First-principles data

r2SCAN run on thallous borohydride (Imm2, No. 44) finished: E_hull = 11 meV/atom, crystal binding energy relative to isolated atoms = 3.01 eV per atom, ρ = 4.68 g/cm3, formation energy with SOC = -0.045 eV per atom
r2SCAN run on Ta2ScC2 (C2/c, No. 15) finished: elastic constant C46 = 40.3 GPa
r2SCAN run on antiperovskite Co3FeN finished: bulk modulus = 235 GPa
r2SCAN+rVV10 run on CrSm8Te13Cl (Cmc2_1, No. 36) finished: ρλ figure of merit along the worst transport axis = 819 ×10⁻¹⁶ Ω m², transport spin polarization = -12 %
r2SCAN run on La2SiP4 (P2_1/m, No. 11) finished: nearest-neighbour Si–P distance = 2.22 Å, nearest-neighbour La–P distance = 2.95 Å
r2SCAN run on BeSeO3·H2O (P2_12_12_1, No. 19) finished: elastic constant C44 = 37.6 GPa, elastic constant C55 = 40.3 GPa, elastic constant C66 = 22.7 GPa
r2SCAN run on Sc4HfRh5 (P4/mmm) finished: ε_2 at 0.5 eV excluding the intraband (Drude) term = 59, ε_2 at 0.75 eV excluding the intraband (Drude) term = 36, ε_2 at 1 eV excluding the intraband (Drude) term = 27, ε_2 at 1.25 eV excluding the intraband (Drude) term = 21, ε_2 at 1.5 eV excluding the intraband (Drude) term = 16, ε_2 at 2 eV excluding the intraband (Drude) term = 10
HSE06 run on Na2CaVCl6 (R3) finished: calculated minimum vertical gap between the valence and conduction bands = 4.41 eV
r2SCAN run on MnRuRh4 (P4/mmm) finished: formation energy per atom = -0.12 eV per atom
r2SCAN+rVV10 run on Ce2CaRb2S6 (C2/m, No. 12) finished: electron density-of-states effective mass = 27 m₀, CB effective density of states at 300 K = 3.5e+21 per cm³, energy offset of the second conduction band from the first = 0.00 eV, valence-band hole effective mass = 2.4 m₀, m_dh* = 4.1 m₀, N_V (300 K) = 2.1e+20 per cm³
r2SCAN shifted to the HSE06 gap run on CuV3P6O24 (R3, No. 146) finished: index of refraction at 589 nm for light polarized perpendicular to the c-axis = 2.57, index of refraction for c-polarized light (589 nm) = 2.55
r2SCAN run on PdNi4W (F-43m, No. 216) finished: calculated band gap in the presence of spin-orbit coupling = 0.00 eV
r2SCAN run on AlHfPt2 (P6_3/mmc, No. 194) finished: EFG tensor eigenvalue V_zz for Hf = -18.2 ×10²¹ V/m², electric field gradient asymmetry η at the hafnium nucleus = 0.00, unsigned quadrupole coupling constant (QCC) of Hf = 1485 MHz, Hf NQR frequency ν_NQR (highest line) = 318 MHz, EFG tensor eigenvalue V_zz for Al = 4.15 ×10²¹ V/m², electric field gradient asymmetry η at the aluminum nucleus = 0.00
HSE06 run on SrIr4SnP2 (P4/mmm) finished: calculated bandgap energy = 0.00 eV
r2SCAN run on Ce2O9As2 (Cmce, No. 64) finished: arsenic 4p occupation number per atom = 1.1, mean energy of the filled arsenic 4p states measured from the valence band edge = -4.17 eV, oxygen 2p occupation number per atom = 4.8, mean energy of the filled oxygen 2p states measured from the valence band edge = -1.71 eV
r2SCAN+rVV10 run on RuKCl6 (R-3, No. 148) finished: mean Ru spin magnetic moment including the spin polarization it induces = 3 μB
r2SCAN run on AlIn2MgSr (I-4m2, No. 119) finished: elastic constant C11 = 84.0 GPa, elastic constant C12 = 25.4 GPa, elastic constant C13 = 23.5 GPa, elastic constant C33 = 98.9 GPa, elastic constant C44 = 36.8 GPa, elastic constant C66 = 28.2 GPa
r2SCAN+U+rVV10 run on NiPbNa2Cl6 (R3, No. 146) finished: volume = 24.2 A^3/atom
r2SCAN+U run on Ba3CaFe2O9 (P63/mmc) finished: dE_g/dP = 30.1 meV/GPa, calculated bandgap volume deformation potential α_V = -3.35 eV, calculated a_V (lowest direct gap) = -2.71 eV, d ln M/d ln V = 0.48, incompressibility K = 111 GPa
r2SCAN run on ZnAu4Y5 (P4/mmm, No. 123) finished: λ_dip (reflectance) = 410 nm, reflectance at the dip = 33 %
r2SCAN run on Ni2La2AsP (P-6m2, No. 187) finished: orbital-resolved DOS at E_F for La 5d (eV⁻¹ per La atom) = 0.49, orbital-resolved DOS at E_F for La 4f (eV⁻¹ per La atom) = 0.043, orbital-resolved DOS at E_F for Ni 3d (eV⁻¹ per Ni atom) = 0.26, orbital-resolved DOS at E_F for As 4s (eV⁻¹ per As atom) = 0.004, orbital-resolved DOS at E_F for As 4p (eV⁻¹ per As atom) = 0.18, orbital-resolved DOS at E_F for P 3p (eV⁻¹ per P atom) = 0.11
r2SCAN+rVV10 run on Ag2HgAuCl6 (P1) finished: magnitude of m_s(Au) with SOC = 0.40 μB
r2SCAN run on AuCa2Ge (P4/mmm, No. 123) finished: volume = 23.6 A^3/atom
r2SCAN+rVV10 run on Ge2OF4 (Cc, No. 9) (remark: elastically unstable) finished: elastic constant C11 = 14.0 GPa, elastic constant C12 = 8.7 GPa, elastic constant C13 = 5.4 GPa, elastic constant C22 = 31.2 GPa, elastic constant C23 = 8.3 GPa, elastic constant C33 = 22.6 GPa